{"compound": "trigonal Ca3STe2", "space_group": "P-3m1, No. 164", "method": "GGA-PBEsol", "formation energy [eV/atom]": -1.80}
{"compound": "tetragonal Li2GaBSe4", "space_group": "I-4, No. 82", "method": "SCAN+rVV10", "remark": "doubtful: it includes the strain energy of another functional's geometry", "formation energy [eV/atom]": -0.83}